Simulation summary

When the (110) surface of Fe2CoIr in Fm-3m (slab: large) is calculated with learned potential, on a structure that it relaxed and DFT didn't, the adsorption energy of N by a learned potential, on a structure that it relaxed and DFT didn't is -0.20 eV, the adsorption energy of O by a learned potential, on a structure that it relaxed and DFT didn't is -0.44 eV and the adsorption energy of N less that of O by a learned potential, on a structure that it relaxed and DFT didn't is 0.25 eV. When YFeAl₂ in Cmcm is calculated with r2SCAN, the bulk modulus is 86 GPa. When the (11-2) surface of SrHf15O31 in P1 is calculated with r2SCAN, the surface energy is 1.37 J/m2. When ErCuO2 in P63/mmc is calculated with r2SCAN, the formation energy is -2.65 eV/atom. We ran r2SCAN+U on BaV₁₀O₁₇ in C2/c and found that its calculated least direct gap is 0.85 eV and its calculated band gap with spin-orbit coupling is 0.84 eV. When Ca7YCr7SiO32 in I222 is calculated with r2SCAN+U (remark: the magnetic order is undecided), the largest atomic moment is 0.19 μB, the magnetisation is 0.02 T and the lead of parallel spins over the best other order is 0.0 meV per magnetic atom. When YNi₃P₃(1 0 5) surface in I4/mmm (spin-unpolarized) is calculated with r2SCAN, the work function is 4.46 eV. We ran r2SCAN+rVV10 on Mg₂ZrN₂ in P3̄m1 and found that its volume is 13.6 Å³/atom. We ran HSE06 on Rb2Mg7Mo12O32 in R-3m and found that its calculated band gap is 0.00 eV. When La₆IrO₁₂ in R3̄ is calculated with HSE06, the calculated least direct gap is 2.29 eV. We ran HSE06 on Zr₅Sn₄O₁₅ in P1̄ and found that its calculated least direct gap is 1.44 eV. We ran HSE06 on K₁₂(AsO₅)(AsO₄)₃ in P1 and found that its calculated band gap is 5.00 eV.